DFT results

r2SCAN+rVV10 gives TaF5 adsorbed on the fluorinated α-Al2O3(0001) surface with a bridging F density of 15.3 nm⁻² (coverage 0.73 per nm², intact) a shortest interfacial Ta-F bond, adsorbate Ta to substrate F of 2.80 Å and a largest adsorption-induced change in Ta-F bond length of 0.026 Å.